Formula, System, Functional, Remark, Result
Si(100)(2×1) with two Cl atoms per dimer (one on each Si), "etch step (*Si)2(*SiCl)SiCl + H2O(g) → (*Si)2SiCl(OH) + *SiHCl (H2O breaking the Si-Si dimer bond), 1.18 nm² cell", r2SCAN+rVV10, not checked against measurements, adsorption energy before reaction (negative if bound) -0.17 eV; reaction energy (from the separated reactants to the product) -0.28 eV
α-cristobalite SiO2(101) with 4.9 single Si-OH groups per nm², "reaction O-HfCl3* + H2O2 → O-HfCl2(OOH)* + HCl (co-reactant's ligand exchange; following O-H* + HfCl4 → O-HfCl3* + HCl; the grafted Hf is bonded to one O and one OH of the surface), 1.63 nm² cell", ωB97M-V//r2SCAN+rVV10, not checked against measurements, "adsorption energy before reaction (negative if bound) -0.95 eV; reaction energy (from the separated reactants to the separated products) 0.05 eV; reaction energy (from the separated reactants to the separated products, at the best site found) -0.02 eV; reaction energy (from the separated reactants to the adsorbed products, before desorption) 0.04 eV; desorption energy of the gaseous product 0.01 eV"